DFT results

With PBEsol on r²SCAN+rVV10 geometries, we obtain for a freestanding ZrO$_2$ membrane with (101) faces and 6 cation layers, derived from the tetragonal P42/nmc polymorph (indexed on a 3.6 × 3.6 × 5.2 Å cell, bare, doped with 1 Si for Zr per 45 Å² cell, dopants in the second cation layer) (remark: the same calculation in r2SCAN+rVV10 missed its lab check) a segregation energy relative to the film center (negative = favorable) of -0.151 eV per Si.